Calculated properties

* hydroxylated monoclinic HfO2(-111) surface (2.3 terminal OH/nm², 2.3 bridging OH/nm²), Hf atom (in C2H7HfO3; bonded to 3 O, and to 2 O of the surface) of the adsorbed product of the step O-Hf(OMe)3* + H2O → O-Hf(OH)(OMe)2* + MeOH (earlier: Hf(OMe)4 monomer binds at O-H and loses OMe as MeOH), coverage 0.76 per nm²: HSE06 ΔSCF on r²SCAN+rVV10 geometries (remark: its lab check passed, but had no case like this; the product may have lower forms; less sure for a transition metal in a compound) core-level Hf 4f7/2 binding-energy shift (relative to the substrate's own line) 0.16 eV